Simulation summary

crystal	system	theory	remark	result
a-SiO2 with OH coverage of 4.1 nm⁻²	C atom (in C12H33HfN4; bonded to 3 H and C; C-C 1.52 Å) of reacted Hf(NEtMe)4 (turned into C12H33HfN4 (with H from the slab, on O)), adsorbate coverage of 0.69 per nm²	r2SCAN ΔSCF on r2SCAN+rVV10 geometries	not checked against measurements; one small patch, and a learned potential made the glass; the surface is metastable, as it has a lower form; other products may be lower	C 1s binding energy shift relative to C bonded to 3 H and one C in gas-phase Hf(NEtMe)4 0.06 eV; initial-state part of the C 1s shift (relative to C bonded to 3 H and C in gaseous Hf(NEtMe)4) 0.58 eV; final-state (screening) part of the C 1s shift (relative to C bonded to 3 H and C in gaseous Hf(NEtMe)4) -0.52 eV
hydroxylated α-Al2O3(0001) surface with 15.3 bridging OH groups per nm²	C atom (in C5HF6O2, which has no bond to the surface; bonded to O and 2 C; one of 2 alike) of reacted hexafluoroacetylacetone (enol) (split into C5HF6O2 (with no bond to the surface) and H (on O)), adsorbate coverage of 0.73 per nm²	PBEsol ΔSCF on r2SCAN+rVV10 geometries	not checked against measurements; other products may be lower; less sure, as electrons probably drifted into a level that the hole pulls down	C 1s core-level shift (CLS) with respect to the C atom of the free Hhfac molecule that is bonded to O and 2 C and lies 1.23, 1.43 and 1.54 Å from its heavy neighbours -2.84 eV
Si(100)-(2×1), with one Cl on each dimer atom	C atom (in C4H10Al; bonded to 2 H, C and Al; one of 2 alike) of reacted AlEt3 (split into C4H10AlCl (with Cl from the slab, with no bond to the surface) and C2H5 (on Si)), coverage 0.85 per nm²	r2SCAN ΔSCF on r2SCAN+rVV10 geometries	not checked against measurements; other products may be lower	C 1s chemical shift referenced to C attached to 2 H, C and Al in triethylaluminum (TEA) vapor -1.00 eV; initial-state part of the C 1s shift (relative to C bonded to 2 H, C and Al in gaseous AlEt3) 0.22 eV; final-state (screening) part of the C 1s shift (relative to C bonded to 2 H, C and Al in gaseous AlEt3) -1.22 eV
Ru(0001)-p(2×2)-O (θ = 1/4, hcp sites)	C atom (bonded to 2 H, C and I) of intact adsorbed EtI, adsorbate coverage of 0.99 per nm²	RPBE ΔSCF on r2SCAN+rVV10 geometries	not checked against measurements	core-level C 1s binding-energy shift (relative to C bonded to 2 H, C and I in gaseous EtI, after adding the adsorbate-free surface's work function) -2.03 eV